At the r2SCAN level, ZnGa2SiN4 (space group I-42m, No. 121) shows a decomposition energy (negative if stable) of 11 meV atom⁻¹.
At the r²SCAN+rVV10 level, NaGeTaS5 (space group P-1, No. 2) shows a ρ_calc of 3.93 g/cc and an energy of cohesion of 4.51 eV atom⁻¹.
According to PBE, Hf2Nb3 (space group I4/mmm, No. 139) has a ρ_calc of 10.71 g/cc, a decomposition energy (negative if stable) of 84 meV atom⁻¹, an energy of cohesion of 6.67 eV atom⁻¹ and a density of states at the Fermi level of 1.75 per eV per atom.
According to r2SCAN, CoNiBeSi (space group F-43m, No. 216) has a bulk elastic modulus of 219 GPa.
At the r2SCAN level, sinoite (Si2ON2) shows a ρ_calc of 2.80 g/cc, a decomposition energy (negative if stable) of -26 meV atom⁻¹ and an energy of cohesion of 6.18 eV atom⁻¹. In the lab, it shows a density of 2.81 g/cm³ (orthorhombic, theoretical density).
According to r²SCAN with the coupling to phonons, MnP-type RhAs has a Sommerfeld constant γ from r2SCAN of 2.88 mJ/(mol K²).
At the r²SCAN+D4 level, GeWO4 (space group Cc, No. 9) shows a ρ_calc of 6.86 g/cc.
At the r²SCAN+rVV10 level, Pb5Bi2 (space group R-3m, No. 166) shows a ρ_calc of 11.32 g/cc, a decomposition energy (negative if stable) of 54 meV atom⁻¹, an energy of cohesion of 2.89 eV atom⁻¹ and a density of states at the Fermi level of 0.53 per eV per atom.
At the r2SCAN level, Ti5ON4 (space group R-3m, No. 166) shows a net magnetic moment μ of 0.00 μ_B/atom.
At the r2SCAN level, WO2I2 (space group C2/c) shows a net magnetic moment μ of 0.00 μ_B/atom.
At the r2SCAN level, NaMgGa4 (space group P-6m2, No. 187) shows a ΔHf of -0.17 eV atom⁻¹.
At the r2SCAN level, ThAuSn (space group P-6m2, No. 187) shows an atomic volume of 25.9 Å3/atom.